Calculated properties

compound; case; method; hole mass (harmonic mean over directions) [m_e]
SnPtS2Se2; sheet; PBE; 0.397